Relaxed structures from a DFT study of N on O's site next to N on O's site in ZrSiO4 (I41/amd)

They can include metastable forms and reference structures, such as a clean host or a free molecule. Learned potentials proposed many of the starting structures, and made any amorphous part.

A periodic cell (N2O118Si30Zr30), relaxed in HSE06:
180
Lattice="-9.9233 3.3078 -8.9489 3.3078 9.9233 8.9489 9.9233 -3.3078 -8.9489" pbc="T T T"
O 0.008 1.21 -15.996
O 1.218 3.328 -14.506
O 1.219 0.009 -13.847
Zr 3.3 -0.003 -13.413
Si -0.001 3.318 -13.432
O 3.309 2.095 -13.003
N -2.862 1.631 -12.448
O -0.014 4.537 -12.363
O 0.043 2.118 -12.35
Zr -0.043 0.039 -11.971
Si 3.312 3.31 -11.931
Si -3.2 3.168 -11.817
O 2.08 0.002 -11.519
O 4.515 0 -11.51
O 2.078 6.61 -11.514
O 2.106 3.327 -10.851
O 4.527 3.299 -10.855
O -4.488 3.299 -10.82
O -2.052 3.456 -10.714
Si 3.292 0.004 -10.446
Zr -6.583 3.301 -10.432
Zr 0.022 3.319 -10.412
Si 3.293 6.61 -10.438
O 6.611 -1.211 -10.035
O 0.03 1.248 -10.006
O 6.616 1.223 -10.038
O 0.022 5.41 -10.019
O 3.296 1.214 -9.364
O 3.308 5.397 -9.36
O 3.294 7.826 -9.369
O -3.442 1.254 -9.303
O -3.335 5.424 -9.321
Si -0.02 0.019 -8.957
Si 6.613 0.009 -8.974
Zr -9.912 3.305 -8.952
Zr -3.301 3.338 -8.892
Zr 3.318 3.304 -8.945
Si 0 6.62 -8.944
O -7.826 3.312 -8.53
O -5.402 3.33 -8.512
O -1.2 3.297 -8.473
O 1.236 3.317 -8.513
O 5.403 3.284 -8.518
O 1.205 -0.031 -7.887
O 5.403 0.017 -7.894
O 7.831 0.013 -7.902
O -1.217 6.598 -7.874
O 1.215 6.611 -7.872
O 5.393 6.618 -7.855
Zr 3.297 -0.011 -7.464
Si 6.62 3.313 -7.453
Zr -3.309 6.627 -7.451
Zr 3.308 6.609 -7.453
Si -6.62 3.312 -7.447
Si 0.027 3.301 -7.432
O 3.336 8.7 -7.062
O -3.306 2.098 -7.004
O 3.318 2.075 -7.028
O -3.304 4.535 -7.005
O 3.327 4.511 -7.03
O 6.599 -2.076 -6.361
O 0.043 2.086 -6.361
O 6.629 2.089 -6.374
O -6.622 4.525 -6.372
O 0.024 4.517 -6.361
O 6.605 4.507 -6.361
O -0.014 8.689 -6.436
Zr 6.642 0.016 -6.046
Si 3.322 3.294 -5.96
Zr -6.614 6.617 -5.964
Zr 0.005 6.597 -5.971
Zr 6.613 6.608 -5.962
Si 3.32 9.908 -5.982
Si -3.304 3.314 -5.94
O 8.719 -0.022 -5.579
O 2.095 6.604 -5.552
O 4.562 -0.067 -5.544
O 2.118 -0.007 -5.549
O -4.52 6.619 -5.549
O -2.086 6.634 -5.541
O 4.524 6.618 -5.536
O -4.522 3.313 -4.873
O -2.083 3.305 -4.877
O 2.112 3.303 -4.879
O 4.542 3.277 -4.889
O 8.695 3.303 -4.902
O -2.128 9.923 -4.897
O 2.104 9.851 -4.927
Si 3.339 -0.016 -4.474
Zr 0.011 3.294 -4.461
Zr 6.618 3.271 -4.457
Si -3.308 6.616 -4.474
Si 3.304 6.616 -4.469
Zr -0.039 9.833 -4.52
O 6.633 0.933 -4.093
O -6.614 7.832 -4.058
O 6.619 7.809 -4.061
O 0.011 1.206 -4.049
O -0.009 5.375 -4.047
O 6.616 5.364 -4.045
O 0.041 7.792 -4.047
O -3.306 1.21 -3.401
O 3.336 1.205 -3.405
O -3.299 5.399 -3.406
O 3.316 5.396 -3.4
O 9.916 5.396 -3.4
O -3.33 7.825 -3.397
O 3.28 7.832 -3.395
Zr -3.308 3.309 -2.985
Zr 3.31 3.298 -2.98
Zr 9.924 3.304 -2.983
Si 0.002 6.584 -2.974
Si 6.615 6.597 -2.986
Zr -3.339 9.915 -2.979
N 1.076 10.461 -2.705
O 7.821 3.249 -2.57
O -1.212 3.301 -2.557
O 1.221 3.303 -2.56
O 5.413 3.256 -2.576
O -5.424 9.921 -2.568
O -1.339 9.795 -2.501
O 1.228 -0.006 -1.906
O -1.214 6.619 -1.904
O 1.217 6.585 -1.906
O 5.397 6.62 -1.915
O 7.83 6.609 -1.912
Si 0.004 3.312 -1.486
Si 6.614 3.292 -1.483
Zr -3.312 6.624 -1.494
Zr 3.304 6.626 -1.497
Zr 9.926 6.618 -1.495
Si -0.093 10.023 -1.5
O 3.314 2.094 -1.076
O 3.324 4.525 -1.077
O 9.908 4.53 -1.066
O -3.382 8.692 -1.052
O 3.2 8.749 -1.111
O -3.325 11.135 -1.055
O 0.095 8.76 -0.479
O 0.007 2.097 -0.414
O 0.006 4.532 -0.418
O 6.62 4.532 -0.44
O 6.609 8.71 -0.423
Si 3.316 3.31 -0.003
Zr 0.005 6.642 -0.013
Zr 6.613 6.62 -0.01
Si -3.327 9.914 0.008
O -2.09 6.631 0.422
O 2.089 6.619 0.412
O 4.513 6.643 0.406
O 8.704 6.649 0.414
O 11.138 6.646 0.421
O 2.098 3.308 1.068
O 4.523 3.316 1.079
O -2.106 9.88 1.076
O 2.088 9.97 1.083
Zr 0.019 3.309 1.484
Si 3.302 6.622 1.487
Si 9.918 6.635 1.488
Zr -0.004 9.941 1.487
O -0.006 5.409 1.9
O 6.6 5.406 1.896
O -0.007 7.84 1.89
O 6.601 7.829 1.898
O 3.303 5.404 2.556
O 3.292 7.835 2.561
O -3.305 12.014 2.57
Si -0.01 6.624 2.971
Si 6.589 6.618 2.976
Zr 3.313 9.92 2.988
O -1.215 9.917 3.401
O 1.219 9.919 3.405
O 1.202 6.629 4.048
O 5.37 6.618 4.042
Zr 3.293 6.615 4.47
Si 0.001 9.919 4.474
O 3.313 8.704 4.893
O 6.635 8.701 5.558
Si 3.32 9.914 5.972
O 2.098 9.916 7.041

A periodic cell (N2O118Si30Zr30, charge -2), relaxed in HSE06:
180
Lattice="-9.9233 3.3078 -8.9489 3.3078 9.9233 8.9489 9.9233 -3.3078 -8.9489" pbc="T T T"
O -0.002 1.215 -15.989
O 1.24 3.306 -14.487
O 1.221 -0.001 -13.844
Zr 3.304 -0.001 -13.412
Si 0.014 3.313 -13.424
N -3.275 2.083 -13.075
O 3.315 2.094 -12.992
O 0.016 2.093 -12.358
O 0.024 4.532 -12.355
Zr -0.016 0.005 -11.94
Si -3.317 3.297 -11.931
Si 3.307 3.312 -11.925
O 2.09 -0.001 -11.513
O 4.521 -0.001 -11.507
O 2.096 6.619 -11.514
O -2.044 3.342 -10.873
O 2.095 3.313 -10.851
O 4.525 3.309 -10.855
N -4.532 3.339 -10.789
Si 3.302 0 -10.437
Zr -6.509 3.308 -10.426
Zr -0.026 3.309 -10.433
Si 3.314 6.614 -10.443
O 6.616 -1.219 -10.027
O 0.008 1.212 -10.023
O 6.615 1.208 -10.023
O 0.008 5.407 -10.023
O 3.302 1.218 -9.37
O 3.314 5.399 -9.369
O 3.31 7.825 -9.369
O -3.271 1.182 -9.345
O -3.272 5.446 -9.336
Zr -3.362 3.316 -9.025
Si 0.007 -0.001 -8.95
Si 6.616 -0.008 -8.94
Zr 3.3 3.308 -8.948
Si 0.005 6.617 -8.946
O -7.854 3.307 -8.493
O -5.412 3.304 -8.452
O -1.215 3.312 -8.539
O 1.218 3.317 -8.519
O 5.398 3.296 -8.528
O 1.221 0.004 -7.877
O 5.384 -0.01 -7.896
O 7.847 -0.008 -7.895
O -1.208 6.626 -7.873
O 1.225 6.607 -7.88
O 5.399 6.61 -7.869
Si -0.014 3.318 -7.461
Si 6.612 3.292 -7.45
Zr -3.301 6.606 -7.459
Zr 3.307 6.619 -7.457
Zr 3.323 0.004 -7.45
Si -6.645 3.305 -7.426
O -3.318 2.077 -7.018
O 3.296 2.102 -7.043
O -3.321 4.54 -7.019
O 3.313 4.528 -7.039
O 3.311 8.702 -7.041
O 6.618 -2.105 -6.464
O -0.007 2.098 -6.388
O 6.614 2.091 -6.373
O -6.636 4.524 -6.356
O -0.009 4.529 -6.381
O 6.614 4.524 -6.393
O 0.01 8.684 -6.422
Zr 0.004 0.005 -5.969
Si -3.317 3.309 -5.974
Si 3.304 3.312 -5.965
Zr -6.614 6.615 -5.962
Zr 6.616 6.606 -5.96
Si 3.314 9.92 -5.971
Zr 6.624 -0.056 -5.889
Zr -0.001 6.638 -5.949
O 4.491 0.036 -5.569
O 8.755 0.04 -5.578
O 2.078 -0.003 -5.55
O -4.527 6.625 -5.538
O -2.096 6.618 -5.543
O 2.097 6.607 -5.547
O 4.523 6.612 -5.543
O -4.528 3.309 -4.886
O -2.101 3.309 -4.892
O 2.084 3.318 -4.899
O 4.516 3.314 -4.891
O 8.718 3.315 -4.892
O -2.107 9.906 -4.894
O 2.111 9.904 -4.894
Si 3.298 0.004 -4.473
Zr -0.006 3.313 -4.481
Zr 6.616 3.28 -4.48
Si -3.31 6.621 -4.469
Si 3.308 6.611 -4.471
Zr 0.002 10.028 -4.489
O 0 1.218 -4.063
O 6.612 5.4 -4.06
O -6.615 7.834 -4.051
O 0.001 7.819 -4.063
O 6.65 1.263 -4.04
O -0.004 5.39 -4.046
O 6.614 7.83 -4.048
O -3.311 1.216 -3.408
O 3.278 1.233 -3.421
O -3.309 5.4 -3.4
O 3.304 5.397 -3.397
O 9.926 5.4 -3.404
O -3.313 7.83 -3.392
O 3.315 7.826 -3.398
Si 0.011 0.003 -2.984
Zr -3.309 3.307 -2.983
Zr 3.309 3.293 -2.976
Zr 9.922 3.304 -2.982
Si -0.001 6.621 -2.987
Si 6.613 6.609 -2.984
Zr -3.289 9.938 -2.981
O -1.218 3.305 -2.565
O 1.211 3.316 -2.57
O 5.398 3.323 -2.556
O 7.838 3.331 -2.559
O -5.398 9.916 -2.569
O -1.225 9.902 -2.541
O 1.234 9.893 -2.544
O 1.206 0.001 -1.905
O -1.216 6.609 -1.907
O 1.214 6.614 -1.908
O 5.399 6.614 -1.91
O 7.831 6.616 -1.917
Si 0 3.31 -1.494
Si 6.619 3.321 -1.49
Zr -3.307 6.612 -1.486
Zr 3.306 6.617 -1.493
Zr 9.93 6.614 -1.501
Si 0.005 9.913 -1.492
O 3.289 2.114 -1.07
O 3.305 4.537 -1.063
O 9.93 4.52 -1.077
O -3.313 8.691 -1.059
O 3.318 8.704 -1.069
O -3.323 11.119 -1.071
O 0.002 2.095 -0.424
O 0.004 4.526 -0.423
O 6.609 4.546 -0.425
O -0.005 8.692 -0.416
O 6.608 8.705 -0.422
Zr 0.024 0.002 -0.022
Si 3.304 3.317 0.005
Zr -0.002 6.618 0.001
Zr 6.619 6.616 -0.001
Si -3.311 9.915 0.003
O -2.095 6.604 0.422
O 2.093 6.622 0.419
O 4.523 6.618 0.42
O 8.711 6.59 0.391
O 11.148 6.59 0.385
O 2.092 3.316 1.081
O 4.52 3.311 1.079
O -2.096 9.923 1.079
O 2.103 9.912 1.077
Zr -0.01 3.309 1.493
Si 3.308 6.618 1.492
Si 9.933 6.584 1.459
Zr 0.004 9.939 1.485
O 0.016 5.41 1.904
O 6.611 5.4 1.904
O 0 7.837 1.911
O 6.617 7.827 1.907
O 3.305 5.403 2.565
O 3.309 7.833 2.563
O -3.332 12.01 2.594
Si 0.006 6.622 2.982
Si 6.611 6.611 2.982
O -1.219 9.917 3.406
O 1.217 9.92 3.402
O 5.389 6.609 4.046
O 1.222 6.622 4.054
Zr 3.313 6.62 4.476
Si 0.001 9.922 4.471
O 3.309 8.71 4.887
O 6.595 8.697 5.525
O 2.085 9.927 7.017

A periodic cell (N2O118Si30Zr30), relaxed in DD-r2SCAN (25.7% exact exchange):
180
Lattice="-9.8774 3.2925 -8.9279 3.2925 9.8774 8.9279 9.8774 -3.2925 -8.9279" pbc="T T T"
O 0.007 1.207 -15.955
O 1.212 3.315 -14.47
O 1.212 0.01 -13.822
Zr 3.283 -0.004 -13.384
Si 0 3.305 -13.403
O 3.291 2.084 -12.969
N -2.854 1.64 -12.429
O 0.045 2.109 -12.328
O -0.015 4.518 -12.342
Zr -0.046 0.04 -11.946
Si 3.296 3.295 -11.905
Si -3.188 3.167 -11.792
O 2.066 0.002 -11.489
O 4.493 0.001 -11.48
O 2.066 6.581 -11.484
O -4.47 3.291 -10.803
O 2.094 3.314 -10.833
O 4.506 3.284 -10.838
O -2.043 3.446 -10.697
Si 3.274 0.005 -10.423
Zr -6.555 3.288 -10.41
Zr 0.021 3.305 -10.391
Si 3.275 6.58 -10.415
O 6.579 -1.206 -10.008
O 0.031 1.243 -9.98
O 6.585 1.219 -10.01
O 0.022 5.385 -9.992
O 3.277 7.792 -9.355
O 3.279 1.21 -9.35
O -3.431 1.252 -9.29
O -3.322 5.4 -9.304
O 3.291 5.372 -9.346
Si 6.581 0.008 -8.954
Si -0.021 0.02 -8.938
Zr -3.286 3.325 -8.873
Zr 3.302 3.29 -8.927
Si -0.001 6.59 -8.925
O -7.792 3.297 -8.507
O -5.377 3.316 -8.489
O -1.197 3.282 -8.45
O 1.23 3.303 -8.49
O 5.376 3.269 -8.496
O 1.2 -0.032 -7.877
O 5.376 0.016 -7.881
O 7.795 0.011 -7.889
O -1.214 6.568 -7.863
O 1.209 6.581 -7.86
O 5.366 6.588 -7.844
Zr 3.281 -0.01 -7.449
Si -6.59 3.296 -7.432
Si 0.025 3.286 -7.418
Si 6.589 3.297 -7.438
Zr -3.295 6.597 -7.435
Zr 3.291 6.58 -7.438
O -3.293 2.088 -6.984
O 3.302 2.065 -7.008
O -3.29 4.516 -6.985
O 3.31 4.492 -7.01
O 3.319 8.66 -7.043
O 6.567 -2.068 -6.354
O 0.042 2.076 -6.353
O 6.598 2.077 -6.369
O -6.593 4.505 -6.364
O 0.022 4.497 -6.354
O 6.573 4.487 -6.354
O -0.017 8.648 -6.427
Zr 6.611 0.014 -6.03
Zr -6.585 6.586 -5.953
Zr 0.004 6.568 -5.958
Zr 6.582 6.576 -5.95
Si 3.302 9.864 -5.971
Si -3.29 3.299 -5.928
Si 3.305 3.28 -5.948
O 8.677 -0.019 -5.561
O 4.543 -0.068 -5.523
O 2.107 -0.006 -5.533
O -4.502 6.589 -5.532
O -2.077 6.605 -5.524
O 2.083 6.574 -5.536
O 4.502 6.589 -5.52
O -4.504 3.298 -4.869
O -2.074 3.29 -4.873
O 2.099 3.29 -4.876
O 4.52 3.262 -4.884
O 8.653 3.289 -4.897
O 2.091 9.806 -4.925
O -2.119 9.877 -4.893
Si 3.322 -0.015 -4.465
Zr 0.009 3.279 -4.453
Si -3.294 6.586 -4.465
Si 3.287 6.587 -4.461
Zr -0.04 9.791 -4.513
Zr 6.586 3.249 -4.448
O 6.602 0.949 -4.079
O 0.01 1.202 -4.037
O 6.584 5.337 -4.032
O -0.012 5.351 -4.035
O -6.584 7.797 -4.046
O 0.041 7.758 -4.035
O 6.587 7.774 -4.049
O -3.293 1.207 -3.4
O 3.318 1.202 -3.404
O -3.285 5.373 -3.405
O 3.3 5.372 -3.399
O 9.869 5.371 -3.4
O -3.317 7.79 -3.397
O 3.263 7.798 -3.395
Zr -3.295 3.294 -2.979
Zr 3.293 3.284 -2.975
Zr 9.875 3.29 -2.978
Si 0 6.555 -2.97
Si 6.584 6.565 -2.981
Zr -3.326 9.87 -2.974
N 1.07 10.421 -2.7
O 5.385 3.242 -2.565
O 7.785 3.234 -2.559
O 1.214 3.291 -2.551
O -5.4 9.877 -2.559
O -1.21 3.287 -2.548
O -1.332 9.75 -2.496
O 1.222 -0.004 -1.908
O -1.211 6.591 -1.908
O 1.211 6.553 -1.909
O 5.369 6.59 -1.918
O 7.794 6.579 -1.915
Si 0.002 3.298 -1.485
Si 6.581 3.277 -1.481
Zr -3.297 6.594 -1.493
Zr 3.288 6.597 -1.496
Zr 9.878 6.588 -1.494
Si -0.093 9.98 -1.501
O 3.296 2.085 -1.07
O 3.307 4.506 -1.071
O 9.861 4.511 -1.06
O 3.18 8.709 -1.106
O -3.368 8.652 -1.048
O -3.309 11.086 -1.05
O 0.099 8.721 -0.489
O 0.006 2.088 -0.421
O 0.003 4.514 -0.425
O 6.588 4.513 -0.446
O 6.577 8.67 -0.43
Zr 0.01 -0.001 -0.006
Si 3.299 3.296 -0.005
Zr 0.004 6.613 -0.016
Zr 6.58 6.59 -0.012
Si -3.313 9.868 0.006
O -2.08 6.602 0.423
O 2.076 6.589 0.414
O 4.491 6.615 0.408
O 8.661 6.618 0.416
O 11.086 6.614 0.423
O 2.086 3.294 1.058
O 4.501 3.301 1.069
O -2.095 9.832 1.065
O 2.076 9.927 1.073
Zr 0.017 3.296 1.478
Si 3.285 6.592 1.481
Si 9.871 6.602 1.481
Zr -0.005 9.897 1.48
O -0.008 5.385 1.898
O 6.567 5.381 1.895
O -0.008 7.807 1.888
O 6.569 7.795 1.897
O 3.287 5.379 2.543
O 3.274 7.801 2.548
O -3.29 11.957 2.556
Si -0.012 6.596 2.961
Si 6.556 6.589 2.966
Zr 3.296 9.875 2.979
O -1.212 9.871 3.395
O 1.214 9.874 3.4
O 1.196 6.599 4.031
O 5.343 6.589 4.026
Zr 3.276 6.585 4.458
Si 0 9.874 4.46
O 3.297 8.663 4.884
O 6.601 8.661 5.539
Si 3.303 9.869 5.956
O 2.086 9.872 7.016

A periodic cell (N2O118Si30Zr30, charge -2), relaxed in DD-r2SCAN (25.7% exact exchange):
180
Lattice="-9.8774 3.2925 -8.9279 3.2925 9.8774 8.9279 9.8774 -3.2925 -8.9279" pbc="T T T"
O -0.004 1.209 -15.946
O 1.235 3.29 -14.448
O 1.216 -0.002 -13.817
Zr 3.288 -0.001 -13.381
Si 0.013 3.298 -13.393
N -3.259 2.072 -13.039
O 3.299 2.083 -12.956
O 0.015 2.081 -12.335
O 0.025 4.511 -12.331
Si -3.302 3.282 -11.903
Si 3.291 3.296 -11.897
O 2.079 -0.001 -11.481
O 4.501 -0.001 -11.474
O 2.085 6.588 -11.482
O -2.033 3.327 -10.853
N -4.512 3.325 -10.768
O 2.084 3.297 -10.831
O 4.504 3.293 -10.834
Si 3.286 -0.001 -10.413
Zr -6.483 3.292 -10.401
Zr -0.025 3.293 -10.409
Si 3.298 6.583 -10.419
O 6.584 -1.215 -9.998
O 0.007 1.207 -9.994
O 6.584 1.203 -9.994
O 0.008 5.38 -9.995
O 3.286 1.213 -9.353
O 3.299 5.372 -9.352
O 3.294 7.79 -9.352
O -3.254 1.176 -9.327
O -3.254 5.421 -9.318
Zr -3.346 3.3 -9.004
Si 0.007 -0.002 -8.929
Si 6.584 -0.008 -8.919
Zr 3.284 3.292 -8.926
Si 0.005 6.586 -8.925
O -7.818 3.291 -8.468
O -1.212 3.296 -8.514
O 1.212 3.301 -8.494
O 5.371 3.28 -8.503
O -5.386 3.288 -8.427
O 1.216 0.003 -7.864
O 5.358 -0.01 -7.882
O 7.811 -0.007 -7.881
O -1.203 6.596 -7.859
O 1.22 6.576 -7.867
O 5.372 6.579 -7.855
Zr 3.307 0.004 -7.432
Si -6.614 3.289 -7.409
Si -0.015 3.302 -7.444
Si 6.581 3.276 -7.433
Zr -3.286 6.575 -7.442
Zr 3.292 6.588 -7.44
O -3.302 2.067 -6.997
O 3.279 2.091 -7.022
O -3.306 4.519 -6.998
O 3.298 4.507 -7.017
O 3.296 8.66 -7.02
O 6.587 -2.095 -6.454
O -0.008 2.087 -6.378
O 6.582 2.079 -6.363
O -0.01 4.509 -6.371
O 6.583 4.503 -6.384
O 0.01 8.643 -6.412
O -6.606 4.503 -6.346
Zr 0.003 0.005 -5.956
Si -3.302 3.293 -5.96
Si 3.288 3.297 -5.951
Si 3.298 9.873 -5.957
Zr 6.593 -0.055 -5.875
Zr -6.583 6.584 -5.948
Zr -0.001 6.606 -5.936
Zr 6.585 6.575 -5.946
O 4.469 0.038 -5.551
O 8.714 0.042 -5.561
O 2.067 -0.004 -5.532
O -4.508 6.594 -5.52
O -2.086 6.587 -5.525
O 2.086 6.576 -5.529
O 4.503 6.581 -5.524
O -4.509 3.292 -4.88
O -2.091 3.294 -4.885
O 2.073 3.304 -4.893
O 4.495 3.298 -4.885
O 8.676 3.3 -4.886
O -2.097 9.857 -4.888
O 2.1 9.855 -4.888
Si 3.282 0.004 -4.462
Zr -0.006 3.297 -4.47
Zr 6.584 3.265 -4.469
Si -3.295 6.59 -4.459
Si 3.292 6.579 -4.46
Zr 0.002 9.977 -4.478
O 0 1.213 -4.049
O 6.621 1.258 -4.026
O -0.005 5.365 -4.031
O 6.581 5.374 -4.045
O -6.585 7.798 -4.037
O 0.001 7.785 -4.048
O 6.583 7.794 -4.033
O -3.296 1.211 -3.405
O 3.258 1.228 -3.419
O -3.294 5.374 -3.397
O 3.288 5.37 -3.394
O 9.88 5.374 -3.401
O -3.299 7.794 -3.388
O 3.3 7.79 -3.395
Si 0.011 0.003 -2.978
Zr -3.295 3.292 -2.976
Zr 3.293 3.277 -2.969
Zr 9.875 3.288 -2.975
Si -0.002 6.591 -2.979
Si 6.582 6.578 -2.977
Zr -3.275 9.891 -2.974
Zr 3.276 9.881 -2.984
O -1.214 3.289 -2.553
O 1.206 3.301 -2.559
O -5.373 9.869 -2.558
O 5.372 3.307 -2.544
O 7.802 3.316 -2.548
O 1.228 9.843 -2.532
O -1.221 9.853 -2.529
O 1.203 0 -1.906
O -1.212 6.578 -1.908
O 1.209 6.583 -1.908
O 5.372 6.583 -1.91
O 7.796 6.585 -1.918
Si 0 3.294 -1.49
Si 6.588 3.305 -1.486
Zr -3.292 6.581 -1.482
Zr 3.29 6.586 -1.489
Zr 9.883 6.582 -1.497
Si 0.005 9.866 -1.488
O 3.27 2.103 -1.062
O 3.289 4.517 -1.055
O 9.884 4.5 -1.069
O -3.299 8.649 -1.051
O 3.303 8.662 -1.062
O -3.311 11.068 -1.063
O 0.002 2.084 -0.428
O 0.004 4.506 -0.427
O 6.577 4.525 -0.43
O -0.006 8.65 -0.42
O 6.577 8.663 -0.426
Zr 0.022 0.001 -0.022
Si 3.287 3.301 0.005
Zr -0.002 6.586 0.002
Zr 6.588 6.585 0
Si -3.296 9.869 0.003
O -2.084 6.572 0.426
O 2.082 6.591 0.423
O 4.503 6.587 0.425
O 8.669 6.558 0.395
O 11.097 6.559 0.389
O 2.08 3.301 1.074
O 4.5 3.295 1.071
O -2.086 9.877 1.07
O 2.092 9.865 1.069
Zr -0.01 3.294 1.491
Si 3.292 6.587 1.488
Si 9.887 6.554 1.456
Zr 0.004 9.892 1.481
O 0.017 5.384 1.905
O 6.58 5.373 1.904
O 0 7.801 1.912
O 6.587 7.792 1.909
O 3.29 5.377 2.554
O 3.293 7.797 2.552
O -3.317 11.953 2.583
Si 0.005 6.591 2.975
Si 6.58 6.579 2.975
O -1.215 9.871 3.403
O 1.212 9.874 3.399
O 1.217 6.591 4.039
O 5.362 6.578 4.031
Zr 3.297 6.589 4.466
Si 0 9.876 4.46
O 3.293 8.669 4.881
O 6.562 8.655 5.506
O 2.075 9.881 6.996

A periodic cell (N2O118Si30Zr30), relaxed in r2SCAN:
180
Lattice="-9.9343 3.3114 -8.9818 3.3114 9.9343 8.9818 9.9343 -3.3114 -8.9818" pbc="T T T"
O 0.007 1.215 -16.052
O 1.22 3.334 -14.557
O 1.22 0.009 -13.905
Zr 3.302 -0.003 -13.464
Si 0 3.323 -13.483
O 3.31 2.096 -13.048
N -2.872 1.653 -12.51
O 0.045 2.119 -12.402
O -0.015 4.545 -12.415
Zr -0.046 0.039 -12.018
Si 3.315 3.314 -11.977
Si -3.207 3.187 -11.864
O 2.078 0.002 -11.559
O 4.521 0.001 -11.55
O 2.077 6.619 -11.554
O -4.497 3.311 -10.867
O 2.105 3.333 -10.898
O 4.533 3.302 -10.903
O -2.055 3.467 -10.761
Si 3.293 0.005 -10.486
Zr -6.593 3.306 -10.472
Zr 0.022 3.324 -10.454
Si 3.295 6.618 -10.478
O 6.616 -1.214 -10.069
O 6.623 1.227 -10.07
O 0.022 5.415 -10.053
O 0.031 1.252 -10.04
O 3.298 1.218 -9.406
O -3.341 5.43 -9.36
O 3.311 5.402 -9.402
O 3.296 7.838 -9.41
O -3.452 1.26 -9.345
Si -0.022 0.02 -8.992
Si 6.619 0.009 -9.007
Zr 3.32 3.309 -8.981
Si -0.001 6.628 -8.979
Zr -3.306 3.344 -8.926
O -7.838 3.316 -8.558
O -5.407 3.335 -8.541
O -1.205 3.301 -8.502
O 1.238 3.322 -8.542
O 5.406 3.288 -8.548
O 1.208 -0.033 -7.924
O 5.405 0.016 -7.928
O 7.841 0.012 -7.936
O -1.222 6.606 -7.91
O 1.217 6.619 -7.907
O 5.396 6.626 -7.89
Zr 3.3 -0.01 -7.494
Si -6.629 3.315 -7.477
Si 0.025 3.305 -7.462
Si 6.627 3.316 -7.483
Zr -3.315 6.635 -7.48
Zr 3.31 6.617 -7.483
O 3.32 2.076 -7.051
O 3.33 4.519 -7.053
O 3.338 8.709 -7.086
O -3.313 2.099 -7.027
O -3.309 4.543 -7.028
O -0.016 8.697 -6.467
O 6.605 -2.078 -6.394
O 0.043 2.087 -6.391
O 6.636 2.087 -6.408
O -6.631 4.532 -6.402
O 0.022 4.524 -6.392
O 6.61 4.513 -6.391
Zr 6.649 0.013 -6.065
Si -3.309 3.318 -5.963
Si 3.324 3.299 -5.984
Zr -6.623 6.625 -5.989
Zr 0.004 6.606 -5.995
Zr 6.62 6.614 -5.986
Si 3.322 9.92 -6.007
O 4.57 -0.069 -5.557
O 2.118 -0.006 -5.567
O 8.727 -0.021 -5.595
O -4.529 6.626 -5.566
O -2.088 6.643 -5.558
O 2.094 6.611 -5.57
O 4.529 6.627 -5.554
O 2.102 9.863 -4.954
O -4.531 3.318 -4.898
O -2.085 3.309 -4.902
O 2.111 3.309 -4.904
O 4.547 3.28 -4.913
O 8.702 3.308 -4.926
O -2.13 9.935 -4.922
Si 3.341 -0.015 -4.492
Zr 0.009 3.298 -4.48
Zr 6.624 3.268 -4.474
Si -3.313 6.624 -4.492
Si 3.306 6.624 -4.488
Zr -0.04 9.847 -4.542
O 6.64 0.956 -4.104
O 0.01 1.21 -4.061
O -0.012 5.381 -4.061
O 6.621 5.367 -4.057
O -6.622 7.843 -4.071
O 0.042 7.805 -4.059
O 6.625 7.82 -4.074
O -3.312 1.215 -3.42
O 3.336 1.209 -3.424
O -3.303 5.403 -3.425
O 3.319 5.401 -3.419
O 9.926 5.401 -3.42
O -3.336 7.836 -3.417
O 3.281 7.843 -3.415
Zr -3.314 3.313 -2.997
Zr 3.311 3.302 -2.993
Zr 9.933 3.309 -2.996
Si 0 6.593 -2.988
Si 6.621 6.603 -3
Zr -3.345 9.927 -2.992
N 1.079 10.482 -2.714
O -1.217 3.306 -2.564
O 1.222 3.31 -2.567
O 5.415 3.26 -2.581
O 7.831 3.252 -2.575
O -5.429 9.934 -2.575
O -1.34 9.806 -2.511
O 1.229 -0.005 -1.919
O -1.219 6.63 -1.919
O 1.219 6.59 -1.92
O 5.399 6.629 -1.93
O 7.839 6.617 -1.927
Si 0.002 3.317 -1.494
Si 6.619 3.296 -1.49
Zr -3.316 6.632 -1.501
Zr 3.306 6.634 -1.505
Zr 9.935 6.626 -1.503
Si -0.093 10.038 -1.509
O 3.315 2.096 -1.077
O 3.327 4.533 -1.079
O 9.917 4.538 -1.067
O -3.388 8.701 -1.054
O 3.197 8.758 -1.114
O -3.328 11.15 -1.057
O 0.101 8.77 -0.492
O 0.006 2.099 -0.423
O 0.002 4.541 -0.426
O 6.626 4.54 -0.448
O 6.615 8.719 -0.432
Zr 0.01 -0.001 -0.006
Si 3.318 3.315 -0.005
Zr 6.618 6.629 -0.012
Zr 0.004 6.651 -0.016
Si -3.332 9.925 0.006
O -2.092 6.64 0.425
O 2.088 6.627 0.416
O 4.518 6.653 0.409
O 8.71 6.656 0.417
O 11.151 6.653 0.424
O 2.097 3.313 1.065
O 4.528 3.32 1.077
O -2.106 9.888 1.073
O 2.087 9.984 1.081
Zr 0.017 3.314 1.487
Si 3.304 6.63 1.49
Si 9.928 6.641 1.49
Zr -0.005 9.953 1.49
O -0.008 5.415 1.909
O 6.605 5.411 1.906
O 6.607 7.841 1.908
O -0.008 7.852 1.899
O 3.306 5.409 2.559
O 3.293 7.847 2.564
O -3.309 12.025 2.573
Si -0.012 6.633 2.979
Si 6.594 6.627 2.984
Zr 3.316 9.932 2.997
O -1.219 9.928 3.415
O 1.222 9.931 3.42
O 1.204 6.637 4.056
O 5.373 6.627 4.05
Zr 3.295 6.623 4.485
Si 0 9.931 4.488
O 3.316 8.712 4.913
O 6.639 8.71 5.573
Si 3.322 9.926 5.992
O 2.097 9.929 7.059
